1. Zr2PtPd (Pmn21): r2SCAN density of states within about 0.4 eV of the Fermi energy 0.723 states/eV per atom, Voigt–Reuss–Hill shear modulus 42.83 GPa, Young's modulus (Voigt–Reuss–Hill average) 118.1 GPa, Poisson's ratio (Voigt–Reuss–Hill average) 0.378, longitudinal wave speed cL in a polycrystal 4.556 km/s, S-wave velocity of the polycrystalline material 2.015 km/s
2. BaIrSnGe (P4/nmm), Rh substituting for Ir, 1 in 8: PBEsol density of states within about 0.4 eV of the Fermi energy 0.438 states/eV per atom